Calculated properties

- α-titanium [P63/mmc], [0001], [1-100] shear strain component = +3.6%: revPBE density of states within about 0.2 eV of the Fermi level 1.117 states/eV per atom, mean Fermi velocity 2.633 10⁵ m/s, energy relative to the unstrained cell 3.389 meV/atom, shear stress 1.628 GPa
- Sn2CuAu [Pnnm], [001] axis strained uniaxially by +1%: LDA density of states within about 0.2 eV of the Fermi level 0.309 states/eV per atom, energy relative to the unstrained cell 0.304 meV/atom, uniaxial stress, positive in tension 0.714 GPa
- 1T-NbTe2 [P-3m1], +3% biaxial strain in the (0001) plane: LDA density of states within about 0.2 eV of the Fermi level 0.695 states/eV per atom, mean Fermi velocity 4.167 10⁵ m/s
- Ba2FeNbO6 (barium iron niobate) [P4/mmm]: r²SCAN density of states within about 0.2 eV of the Fermi level 0.139 states/eV per atom, spin polarisation near the Fermi level -57.46 %, largest spin moment on one atom 3.993 μB
- TaBaO3 [Pm-3m]: r²SCAN density of states within about 0.2 eV of the Fermi level 0.236 states/eV per atom
- TiMoAl4 [Amm2]: PBE density of states within about 0.2 eV of the Fermi level 0.470 states/eV per atom
- Bi4AuCo [C2/m]: PBE density of states within about 0.2 eV of the Fermi level 0.605 states/eV per atom
- simple cubic silicon: PBE density of states within about 0.2 eV of the Fermi level 0.433 states/eV per atom, mean Fermi velocity 13.25 10⁵ m/s, shear modulus (Hill average) 27.34 GPa, Young's modulus (Hill average) 75.22 GPa, elastic constant C11 193.6 GPa, elastic constant C12 54.16 GPa [measured: Si (Fd-3m): shear modulus 63.7 GPa (300 K, sqrt(C44(C11-C12)/2) from single-crystal constants); Si (phase not stated): Young's modulus 165 GPa (melt-infiltrated phase in composite matrix, nanoindentation)]
- Ag3Cu3Sn2 [P-6m2], -2.4% uniaxial strain along [1-100]: r²SCAN density of states within about 0.2 eV of the Fermi level 0.257 states/eV per atom, energy relative to the unstrained cell 2.838 meV/atom, uniaxial stress, positive in tension -2.062 GPa
- In2GaP2Bi [P3m1], -1.5% biaxial strain in the (0001) plane, other dimensions held: PBEsol density of states within about 0.2 eV of the Fermi level 0.043 states/eV per atom, energy relative to the unstrained cell 5.666 meV/atom, mean in-plane stress, positive in tension -2.235 GPa
- FePtNi [Imm2]: LAK density of states within about 0.2 eV of the Fermi level 0.572 states/eV per atom, mean Fermi velocity 4.446 10⁵ m/s, spin polarisation near the Fermi level -53.57 %, largest spin moment on one atom 3.294 μB
- Ga2Sc2Mg [P4/mbm], biaxially strained by +1.5% in the (001) plane: PBEsol density of states within about 0.2 eV of the Fermi level 0.781 states/eV per atom, mean in-plane stress, positive in tension 0.986 GPa
- InGaAsBi [Pmm2]: LDA (remark: doubtful) density of states within about 0.2 eV of the Fermi level 0.110 states/eV per atom
- MoTaSe4, nanosheet, uniaxial ΔL/L_0 = +3% along the in-plane direction orthogonal to a shortest lattice vector: r²SCAN density of states within about 0.2 eV of the Fermi level 0.462 states/eV per atom, energy relative to the unstrained cell 9.340 meV/atom, uniaxial stress, positive in tension 2.887 N/m
- B2 CoFe [Pm-3m]: MS2 density of states within about 0.2 eV of the Fermi level 0.581 states/eV per atom, mean Fermi velocity 4.722 10⁵ m/s, spin polarisation near the Fermi level -52.15 %, largest spin moment on one atom 2.866 μB [measured: ordered moment 3.05 μB (ordered CsCl type, for Fe, approximate)]
- Ni3PtGe4 [Pm], biaxially strained by -0.5% in the (100) plane: PBE density of states within about 0.2 eV of the Fermi level 0.348 states/eV per atom, energy relative to the unstrained cell 0.357 meV/atom, mean in-plane stress, positive in tension -0.875 GPa
- TlCu2Se2 [I4/mmm], in the Cu2TlTe2 lattice: LDA density of states within about 0.2 eV of the Fermi level 0.420 states/eV per atom
- VNbC [P3m1], biaxially strained by +1.5% in the (11-20) plane: PBEsol density of states within about 0.2 eV of the Fermi level 0.571 states/eV per atom, energy relative to the unstrained cell 7.514 meV/atom, mean in-plane stress, positive in tension 6.612 GPa
- Al2BeCSi [P3m1], at 3 gigapascals: PBE density of states within about 0.2 eV of the Fermi level 0.116 states/eV per atom
- ZrN (zirconium nitride) [P63/mmc], biaxially strained by -1% in the (0001) plane: PBE density of states within about 0.2 eV of the Fermi level 0.283 states/eV per atom, energy relative to the unstrained cell 4.588 meV/atom, mean in-plane stress, positive in tension -5.750 GPa
- CuTa [C2/m]: PBE density of states within about 0.2 eV of the Fermi level 0.739 states/eV per atom
- NbS2 (niobium disulfide), nanosheet, both in-plane lattice constants changed by +6%: GFN1-xTB (tight binding) density of states within about 0.2 eV of the Fermi level 1.594 states/eV per atom, energy relative to the unstrained cell 54.06 meV/atom, mean in-plane stress, positive in tension 4.128 N/m
- CoPdSi2 [P21], -4.5% biaxial strain in the (001) plane, other dimensions held: PBE density of states within about 0.2 eV of the Fermi level 0.367 states/eV per atom
- Pd2GeSi [Pmn21], -2% biaxial strain in the (010) plane: PBEsol density of states within about 0.2 eV of the Fermi level 0.230 states/eV per atom, energy relative to the unstrained cell 7.857 meV/atom, mean in-plane stress, positive in tension -4.155 GPa
- Cu2NiRu [Pmm2]: PBE density of states within about 0.2 eV of the Fermi level 1.096 states/eV per atom, mean Fermi velocity 2.264 10⁵ m/s, Drude plasma energy (mean over directions) 4.168 eV, resistivity times mean free path, ρλ (mean over directions) 9.012 10⁻¹⁶ Ω m²
- Hf2Ti3N5 [R-3m]: PBEsol density of states within about 0.2 eV of the Fermi level 0.409 states/eV per atom
- ZrTiC2 [P4/mmm]: r²SCAN density of states within about 0.2 eV of the Fermi level 0.134 states/eV per atom
- IrScSb [P-62m]: PBEsol density of states within about 0.2 eV of the Fermi level 0.570 states/eV per atom, shear modulus (Hill average) 55.12 GPa, Young's modulus (Hill average) 148.2 GPa, elastic constant C11 256.2 GPa, elastic constant C12 128.8 GPa, elastic constant C13 108.3 GPa
- Cu4SbAs [P4mm], biaxially strained by +0.75% in the (001) plane: LDA density of states within about 0.2 eV of the Fermi level 0.340 states/eV per atom
- PtScMgSi [P63mc], [1-100] axis strained uniaxially by -4.5%: revPBE density of states within about 0.2 eV of the Fermi level 0.413 states/eV per atom
- RhHfGe [P-62m], biaxially strained by -2% in the (0001) plane: SCAN density of states within about 0.2 eV of the Fermi level 0.497 states/eV per atom
- MnCoCSe [Pmn21]: optB86b-vdW density of states within about 0.2 eV of the Fermi level 0.480 states/eV per atom, spin polarisation near the Fermi level 25.58 %, largest spin moment on one atom 1.998 μB